Ir5Co4 (I4/mmm, #139) was studied in PET-OMat-S (machine-learned potential) (remark: not the ground state), where its cell volume per atom equals 13.0 Å³ per atom.

TaSi3C4 (Amm2) was studied in SOGGA, where its average DOS within approximately ±0.4 eV of the Fermi level equals 0.275 states/eV per atom.

Within DFT-PBEsol, the (1 0 0) facet of SrPd2InSn (P4/nmm, #129) (d_slab = 4.7 Å) is found to have an average DOS within approximately ±0.2 eV of the Fermi level of 0.570 states/eV per atom.

Neutral antisite Al on the Pd sublattice (Al_Pd) (12-fold site) in PtPd2Al (Fmmm, #69) (32-atom simulation cell, with respect to the elemental phases) was studied in PET-OMAD-S (machine-learned potential), where its defect formation energy equals -1.30 eV.

The (0 1 0) facet of Ti2Pd3 (Cmcm, #63) (d_slab = 7.0 Å) was studied in DFT-PBEsol, where its average DOS within approximately ±0.4 eV of the Fermi level equals 1.013 states/eV per atom.

A neutral vacant Hf site (Va_Hf) in HfPd5Cu2 (C2/m, #12) (periodic cell with 32 atoms) was studied in r2SCAN+SOC, where its average DOS within approximately ±0.4 eV of the Fermi level equals 0.650 states/eV per atom.

Within PET-OMat-S (machine-learned potential), Cs2K4IBr5 (Cmmm, #65) is found to have a cell volume per atom of 44.9 Å³ per atom.

Within DFT-HSE06, the (0 1 0) facet of V4W5 (C2/m, #12) (d_slab = 8.6 Å) is found to have a theoretical band gap of 0.00 eV.

Within DFT-HSE06, P substituting for As in Hf4IrAs (P4/mcc) (1 in 4) is found to have an average DOS within approximately ±0.4 eV of the Fermi level of 0.653 states/eV per atom.

ordered Hf0.5Zr0.5S1.5Se0.5 (C2/m, #12) was studied in MACE-MPA-0+D3(BJ) (machine-learned potential), where its cell volume per atom equals 22.3 Å³ per atom.

Within sX-LDA, the (0 1 0) facet of ordered InP0.8Sb0.2 (Imm2, #44) (d_slab = 10.6 Å) is found to have an electron affinity of 4.31 eV.

RhCo4Pt3 (C2/m, #12) was studied in MACE-MPA-0 (machine-learned potential), where its polycrystalline shear modulus in the Voigt-Reuss-Hill approximation equals 97.37 GPa, its Young's modulus (Voigt–Reuss–Hill average) equals 255.8 GPa, its νH equals 0.313, its longitudinal sound velocity vl (polycrystalline) equals 5.013 km s⁻¹, its transverse elastic wave velocity in the polycrystal equals 2.613 km s⁻¹ and its Debye temperature (elastic) equals 366.1 K.

Within DFT-r2SCAN, Y5Zr3N8 (R-3m, #166) is found to have a lattice parameter a of 6.718 Å and a c-axis length of 16.55 Å.

Within optPBE-vdW, a neutral vacant In site (Va_In) (9-fold site) in PtIn5 (I4/mcm, #140) (periodic cell with 24 atoms) (remark: doubtful) is found to have an average DOS within approximately ±0.4 eV of the Fermi level of 0.360 states/eV per atom.

ordered Sn0.75Ge0.25O2 (Immm, #71) was studied in MACE-MPA-0 (machine-learned potential), where its enthalpy of formation equals -1.79 eV/atom.

Within MACE-MPA-0 (machine-learned potential), the (10-10) facet of MgLaPt2Al2 (P-3m1, #164) (d_slab = 11.4 Å) is found to have a surface energy σ of 1.41 J m⁻².

Neutral antisite Ge on the Co sublattice (Ge_Co) (next to 11 Co and 1 Ge) in Co8Ge (I4/mmm, #139) (periodic cell with 27 atoms) was studied in r2SCAN+rVV10, where its average DOS within approximately ±0.4 eV of the Fermi level equals 0.830 states/eV per atom, its spin polarisation of the electronic states near the Fermi level equals -61.70 %, its cell spin magnetic moment equals 39.69 Bohr magnetons and its maximum local spin moment equals 1.875 Bohr magnetons.

Within DFT-HSE06, the (11-20) facet of SrAuBi (P-6m2, #187) (d_slab = 7.2 Å) (remark: doubtful: the k-mesh, or the interpolation on it, may be too coarse) is found to have a work function Φ of 3.40 eV.

Ni2Cu2AlIn2 (Amm2) was studied in DFT-r2SCAN, where its average bond length from In to its 14 closest atoms equals 2.837 Å.

Within DFT-r2SCAN, the (1 0 0) facet of TaNbIn (I4mm, #107) (d_slab = 6.9 Å) is found to have an average DOS within approximately ±0.2 eV of the Fermi level of 1.023 states/eV per atom.

A neutral vacant S site (Va_S) (site 1 of 2) in ordered GeS0.25Se0.75 (Pm, #6) (32-atom simulation cell, with respect to the elemental phases) was studied in DFT-HSE06 (remark: doubtful: it includes the strain energy of another functional's geometry), where its defect formation energy equals 2.41 eV.

Cd substituting for Ag in NiAgCu2In2 (P3m1) (1 in 6) was studied in DFT-r2SCAN, where its ΔE_sub equals -0.07 eV.

Within r2SCAN+D3(BJ), a neutral vacant Se site (Va_Se) (next to 3 Ti) in ordered Hf0.75Ti0.25SSe (P-3m1, #164) (periodic cell with 36 atoms) is found to have a theoretical widest band gap in the vicinity of the Fermi level of 0.205 eV and a theoretical HOMO-LUMO gap of 0.000 eV.

Co6Pd2FeNi (Amm2, #38) was studied in MACE-MPA-0 (machine-learned potential), where its enthalpy of formation equals 0.05 eV/atom.

The (1 0 0) facet of Nb8Ir (I4/mmm, #139) (d_slab = 14.5 Å) was studied in vdW-DF2 (remark: doubtful: it includes the strain energy of another functional's geometry), where its surface energy σ equals 2.50 J m⁻².

Within DFT-HSE06, the (0 0 1) facet of pyroxene SrCoGe2O6 (d_slab = 7.9 Å) (remark: doubtful: the result may have an error that comes from the set-up or the analysis) is found to have a maximum local spin moment of 2.692 Bohr magnetons.

The (1 0 0) facet of Co3Ga2Ge2 (Immm, #71) (d_slab = 9.7 Å) was studied in DFT-HSE06, where its theoretical band gap equals 0.00 eV.

Within MS1, a neutral vacant N site (Va_N) (next to 6 Zr) in Zr4Ti3N7 (P-1, #2) (28-atom simulation cell, with respect to the elemental phases) (remark: doubtful: it includes the strain energy of another functional's geometry) is found to have a defect formation energy of 3.17 eV.

Sr8Zn6SF27 (P-6) was studied in vdW-DF-cx, where its maximum local spin moment equals 0.761 Bohr magnetons.

A neutral vacant Au site (Va_Au) (14-fold site) in Mg2Au4CuSn (R-3m, #166) (32-atom simulation cell, with respect to the elemental phases) was studied in PET-OMat-S (machine-learned potential), where its defect formation energy equals 0.43 eV.

PdAuCu2In4Sn8 (C2/m) was studied in PET-OMat-S (machine-learned potential), where its cell volume per atom equals 25.4 Å³ per atom.

A Ga substitutional on Cd (Ga_Cd) (site 2 of 4) in Cd4Zn2S3Te3 (P3m1, #156) (substitution level 1/12) was studied in MS0 (remark: doubtful: the moment doesn't fit the electron count, so bands are partly filled on this k-mesh), where its cell spin magnetic moment equals 0.778 Bohr magnetons and its maximum local spin moment equals 0.210 Bohr magnetons.